{"formula": "TlCu2Te2", "sg": "I4/mmm", "case": "Tl(Te)^{0}, 25-atom cell", "xc": "PBEsol", "mean density of states in a window of roughly ±0.4 eV centred on EF [states/eV per atom]": 0.389}
{"formula": "Y2MgC2", "sg": "P-6m2", "case": "Ag(Mg), 1 in 7", "xc": "PBEsol", "remark": "doubtful: the average over energy may be far from the value at the Fermi level itself, and can even change the other way", "mean density of states in a window of roughly ±0.4 eV centred on EF [states/eV per atom]": 0.306}